First-principles data

formula & space group & system & theory & remark & result \\
\hline
Nb2C & Pnma & (100) surface, ending in Nb over C & r²SCAN & - & work function 3.35 eV \\
tetragonal Zr-Co compound Zr$_2$Co & I4/mcm, No. 140 & Co_Zr + Zr_Co antisite pair, charge: 0 & r²SCAN & - & antisite pair formation energy (nearby sites) 2.21 eV \\
monoclinic Mn-Co-Al compound Mn$_2$Co$_2$Al$_7$ & C2/m, No. 12 & isolated Y impurity & r²SCAN & it replaces Al & solution energy at the solubility limit 2.50 eV; ΔV 13.7 Å³ per solute atom \\
diamond cubic Si & Fd-3m & C on Si's site next to interstitial Na & r²SCAN & - & pairing energy (energy released on pairing) for C$_\text{Si}$[0] + Na$_\text{i}$[+1] -> (C$_\text{Si}$-Na$_\text{i}$)[+1] -0.40 eV \\
CaVO3 & P-1 & (001) surface, ending in Ca over 3 O, from the bulk band edges & HSE & - & electron affinity χ 1.12 eV \\
beta1-Cu$_3$Al & - & V$_\text{Al}$[0], Al-rich chemical potentials & r²SCAN & - & formation energy before relaxation 2.09 eV; change in total magnetic moment 0.0 μB \\
rhombohedral Al$_7$S$_{10}$ (aluminum sulfide) & R32, No. 155 & (10$\bar{1}$0) slab, S (out of Al$_3$S) termination above half a plane of S, Al (out of AlS), AlS$_2$, S, S (out of AlS), half a plane of S, 3 Al (out of Al$_3$S) and S, from the bulk band edges & r²SCAN & - & electron affinity χ 3.57 eV \\
cubic Pd-Ga compound Pd$_3$Ga$_7$ & Im$\bar{3}$m, No. 229 & V$_\text{Pd}$[0], Pd-rich chemical potentials & r²SCAN & - & defect formation energy 2.04 eV \\
beta-Si$_3$N$_4$ & P6$_3$/m, No. 176 & Ge$_\text{Si}$ & HSE & shallow levels aren't counted & max. stable charge state 0 e; lowest stable q -2 e \\
BN & F-43m & Mg on B's site next to Si on B's site & r²SCAN & - & (+1/0) charge transition level above the VBM -0.09 eV \\
hexagonal Ti$_3$Se$_4$ (titanium selenide) & P6$_3$/m, No. 176 & (11$\bar{2}$0) slab, half a plane of Se termination above Ti & r²SCAN & - & isotropic surface stress f (tensile positive) 1.0 N/m \\
triclinic C$_{14}$H$_{14}$CoN$_2$O$_8$ & P$\bar{1}$, No. 2 & (001) slab, half a plane of O termination above H and Co and, on the other side, half a plane of O termination above H & r2SCAN+rVV10 & - & average surface energy of the two slab faces 0.59 J m-2; directionally averaged mean tensile surface stress f 0.0 N/m \\
cubic Cd$_4$Te$_3$Se & P$\bar{4}$3m, No. 215 & N$_\text{Se}$ & HSE & - & (0/−1) charge transition level above the VBM 0.08 eV; (0/−1) charge transition level below the CBM 1.36 eV \\
KTaP2O6(P2O7) & P212121 & O vacancy, site 4a at 0.1 0.4 0.92 & r2SCAN with HSE06 band edges & further charges may be stable & zero-phonon line for electron capture in charge state +2 2.74 eV; lattice reorganization energy λ (e⁻ capture, initial q = +2) 2.11 eV; mean phonon energy ħω for electron capture at q = +2 37 meV; classical ΔE$_b$ for nonradiative electron capture at charge +2 0.05 eV \\
Cd2BeO3 & Cmc21 & F on O's site, site 8b at 0.14 0.19 0.55, in the growth that favours it most & r2SCAN with HSE06 band edges & further charges may be stable & formation energy with the Fermi level at midgap -0.95 eV \\
tetragonal Rh-In compound RhIn$_3$ & P4$_2$/mnm, No. 136 & (100) slab, half a plane of In termination above RhIn$_2$ & r²SCAN & - & isotropic surface stress f (tensile positive) 1.4 N/m \\